Computed values

| crystal | method | remark | result |
|---|---|---|---|
| a-Hf-Al-Ti-O (cation ratio Hf:Al:Ti = 51:34:15) | r2SCAN with HSE06's shift | a learned potential made the glass | calculated optical gap E_opt from Tauc extrapolation 4.34 eV; optical constant n at 633 nm 2.024 |
| a-Al-Si-O (cation ratio Al:Si = 56:44) | DFT-HSE06 | a learned potential made the glass | calculated gap with tail states 5.69 eV |